Task: estimate the r2SCAN (VASP, free layers: 2, k points: 12, layers: 4) result for O$_{ads}$ on Os(0001) covered with one monolayer of Ag (strain = +1.6%).
Answer: adsorption energy E$_{ads}$ of O at 1/4 monolayer -0.47 eV

Task: estimate the r2SCAN (our DFT code, on a learned potential's structure, coarse mesh) result for a Σ7(123) grain boundary in Mo with a vacancy at the compressed site (2× supercell).
Answer: segregation energy normalized by the number of defects -1.68 eV and GB energy 2.685 J/m^2

Q: What does HSE06 (VASP, on a learned potential's structure, coarse mesh) give for Rh Σ5(210) GB + B_i (site 1) + P_Rh (loose site)?
A: The segregation energy normalized by the number of defects is -1.14 eV.

Q: What does r²SCAN give for Ga for Si in plane 1 (site 1, with 3 Ti and 3 Si as neighbours) at a contact of amorphous Ti0.50Si0.50 on Si, sample 11?
A: The excess volume introduced by the dopant is 1.69 Å3, the residual energy (dopant removed) is 0.00020 eV and the magnitude of the residual volume change ΔV$_{res}$ after dopant removal is 0.0014 Å3.

Q: What does r2SCAN (our DFT code, unrelaxed, k points: 3) give for substitutional B on Ge site 3 (4 Ti and 3 Si neighbors) in the amorphous Ti$_{0.50}$(Si,Ge)0.50 contact film on Si$_{0.5}$Ge$_{0.5}$ (wide sample 3)?
A: The bulk-to-site segregation energy is -0.97 eV and the ΔSBH for electrons is 0.021 eV.

Q: What does HSE06 + spin-orbit coupling give for Si-site Ga at the junction of amorphous Ti$_{0.50}$(Si,Ge)0.50 with Si$_{0.5}$Ge$_{0.5}$ (sample no. 4, layer 3, site no. 1, local environment: 3 Ge, 1 Si)?
A: The bulk-to-site segregation energy is -0.85 eV and the ΔSBH for electrons is 0.318 eV.

Task: estimate the r2SCAN (our DFT code, on VASP's structure, spin orbit: False) result for the Sn-doped a-Zr$_{0.50}$Si$_{0.50}$/Si contact (sample 2, dopant on Si site 1 in plane 4, with 4 Si neighbors).
Answer: bulk-to-site segregation energy 0.07 eV and ΔSBH for electrons -0.018 eV

Task: estimate the kinetic Monte Carlo on the mean of r2SCAN and BEEF-vdW result for O$_{ads}$ on Pt(111) (O$_2$ dose 1 L, dosing temperature 350 K) (remark: a saddle wasn't confirmed).
Answer: oxygen coverage 0.00 ML

Task: estimate the the mean of r2SCAN and BEEF-vdW result for O* on the Ti monolayer of Ti/Ir/Pd(111) with +3.4% applied strain.
Answer: adsorption energy E$_{ads}$ of O at 1/4 monolayer -6.75 eV and ΔE$_{swap}$ of the top two layers with O adsorbed 1.2 eV/atom

Task: estimate the HSE06 (VASP, on a learned potential's structure, mesh ang: 19) result for a Σ7(123) grain boundary in W with H in hole 2.
Answer: segregation energy normalized by the number of defects -0.9 eV and GB energy 1.98 J/m^2

Q: What does the mean of r2SCAN and BEEF-vdW give for O$_2$ on pristine Ni(111)?
A: The activation energy for O$_2$ dissociation is 0.00 eV, the dissociative ΔE$_{ads}$ of O$_2$ is -4.30 eV and the Φ before O$_2$ adsorption is 5.06 eV.

Task: estimate the HSE06 + spin-orbit coupling result for Sb substituting for Ge in plane 3 of the Si$_{0.5}$Ge$_{0.5}$/amorphous Ni$_{0.50}$(Si,Ge)0.50 interface (site 4, coordinated by 4 Si, sample 2).
Answer: bulk-to-site segregation energy -0.83 eV and ΔSBH for electrons -0.609 eV

Task: estimate the HSE06 + spin-orbit coupling result for the phosphorus dopant occupying germanium site 3, surrounded by 5 Ti, 1 Ge and 1 Si, in the film of an a-Ti$_{0.50}$(Si,Ge)0.50-on-Si$_{0.5}$Ge$_{0.5}$ contact (sample 13).
Answer: bulk-to-site segregation energy -1.45 eV and ΔSBH for electrons -0.053 eV

Task: estimate the r²SCAN result for the P-doped a-Pt$_{0.50}$Si$_{0.50}$/Si contact (sample 2, dopant on Si site 4 in plane 2, with 4 Si neighbors).
Answer: excess volume introduced by the dopant 0.183 Å3, residual energy (dopant removed) 0.00028 eV and magnitude of the residual volume change ΔV$_{res}$ after dopant removal 0.061 Å3

Task: estimate the HSE06 (CP2K, on a learned potential's structure, auxiliary basis: admm-tz2p) result for Si hopping along Si¹⁺-O-Si⁴⁺ at a Si(110)/SiO2 interface, model A (across 8: Si-O-Si 135°) at -0.1% strain.
Answer: migration energy 1.95 eV

Task: estimate the r²SCAN result for a Σ5 twist (100) grain boundary in Cu with S in hole 3 and its tight atom taken out.
Answer: segregation energy normalized by the number of defects -1.09 eV and GB excess volume 0.710 Å

Q: What does HSE06 (CP2K, on a learned potential's structure) give for the elementary diffusion step of tellurium along an O-Si⁴⁺-O linkage in amorphous SiO$_2$ (structure C, around site 1, Si-O-Si bridging angles 109° and 131°)?
A: The formation energy (reference: atom in c-Si) is 0.28 eV.

Task: estimate the the mean of r2SCAN and BEEF-vdW result for O$_{ads}$ on Pt(111) covered with one monolayer of Ru and then dosed with 30 L of O$_2$ at 200 K.
Answer: ΔE$_{ads}$ for the last O atoms to adsorb -2.01 eV and average E$_{ads}$ of O -2.54 eV

Q: What does PET-MAD (a learned potential) give for O/Ru(0001) at +2% strain after exposure to 30 L of O$_2$ at 400 K?
A: The ΔE$_{ads}$ for the last O atoms to adsorb is -2.27 eV and the average E$_{ads}$ of O is -3.23 eV.

Task: estimate the HSE06 (VASP, unrelaxed, spin orbit: False) result for antimony replacing silicon at site 4 (surrounded by 1 Co and 4 Si) in atomic plane 2 of sample 2 of an amorphous Co$_{0.50}$Si$_{0.50}$ contact on silicon.
Answer: bulk-to-site segregation energy -1.00 eV and ΔSBH for electrons -0.550 eV

Task: estimate the LDA (SIESTA, on a learned potential's structure, basis: double-ζ polarised, reach ang: 10, transmission mesh ang: 130) result for a Σ5(310) grain boundary in Cu.
Answer: RA 0.149 fΩ m²

Task: estimate the r2SCAN (our DFT code, on a learned potential's structure, coarse mesh) result for a (11$\bar{2}$4) grain boundary in ruthenium doped interstitially with carbon at position 2.
Answer: segregation energy normalized by the number of defects -1.26 eV

Task: estimate the HSE result for Bi hopping along Si⁰-Si²⁺-O at a Si(110)/SiO2 interface, model A (entry 66: Si-Si 2.34 Å, Si-O-Si 151°).
Answer: migration energy 0.89 eV

Task: estimate the LDA (VASP, on a learned potential's structure) result for a Σ5(310) grain boundary in Mo with C for its tight atom.
Answer: segregation energy normalized by the number of defects -2.56 eV